DFT results

Pb3Zn4S7 [Cm, No. 8]
functional: PBEsol
volume: 24.3 Å^3/atom